DFT results

Q: What does HSE give for a complex of C on the Si site and a F substitutional on C (C_Si–F_C) in 4H-carborundum (hk configuration, Si(h) and C(k) sites, total magnetic moment 0 μ_B for q = +1 and 1 μ_B for q = 0) (remark: may be a broken-symmetry spin state; one vibration describes it poorly; such values missed their lab check)?
A: The mean number of phonons emitted (Huang–Rhys factor) on relaxing in charge state +1 from the charge 0 geometry is 18, the effective vibrational quantum ħΩ at charge +1 along the generalized coordinate Q between charge states +1 and 0 is 31 meV, the mean number of phonons emitted (Huang–Rhys factor) on relaxing in charge state 0 from the charge +1 geometry is 21 and the effective vibrational quantum ħΩ at charge 0 along the generalized coordinate Q between charge states +1 and 0 is 32 meV.

Task: estimate the r²SCAN on HSE06 geometries result for a complex of a S substitutional on O and F in an interstitial position (S_O–F_i) in alpha-quartz silicon dioxide [P3221, trigonal] (charge 0, spin 1/2, about C1 symmetry, nucleus: Si with 3 O at 1.60 to 1.61 Å and 1 S at 2.09 Å, 2.09 Å from the atom with the most spin) (remark: the isotropic part lacks core polarization).
Answer: A_iso(²⁹Si) 29.8 MHz and ²⁹Si anisotropic hyperfine parameter b (with A∥ = a + 2b) -0.67 MHz

Task: estimate the r²SCAN+rVV10//rev-vdW-DF2 result for the reaction Co(EtCp)2(g) + 14 H2O2(g) → Co(s) + 14 CO2(g) + 23 H2(g) (remark: this method missed its lab check, putting depositions too far uphill).
Answer: reaction energy (electronic) -34.59 eV, Gibbs free energy of reaction at 200 °C and 1 bar partial pressure of each gas -51.17 eV, Gibbs free energy of reaction at 300 °C and 1 bar partial pressure of each gas -53.72 eV and Gibbs free energy of reaction at 400 °C and 1 bar partial pressure of each gas -56.30 eV

Task: estimate the r²SCAN+rVV10 result for rock salt ZnO with Se on 2.08% of the anion sites (Zn48O47Se supercell, cell shape and volume relaxed to zero stress).
Answer: average effective coordination number of Zn 5.9, average bond length lav of Zn 2.134 Å, average effective coordination number of O 5.9, average bond length lav of O 2.132 Å, average effective coordination number of Se 6.0 and average bond length lav of Se 2.351 Å